Simulation summary

With a mean-field microkinetic model on r²SCAN+rVV10//rev-vdW-DF2 (worse than guessing on published processes), we obtain for the thermal ALD process for RhAl with RhH(PF$_3$)$_4$ as the first precursor and Al(C$_2$H$_5$)$_3$ as the second reactant on Al- and Rh-co-terminated RhAl(110) (doses: 10 Pa for 2 s then 100 Pa for 10 s, with 5 s purges) (remark: this model missed its lab check; growth from the precursor alone may be false; saturation is unsure, as dense layers rebuild the surface; no growth of RhAl, with solid C favoured; that may be false, as this functional puts deposition too far uphill; the co-reactant alone keeps depositing its own metal) a net per-cycle Al growth at 300 °C of 0.16 atoms/nm² and a net per-cycle Rh growth at 300 °C of 0.045 atoms/nm².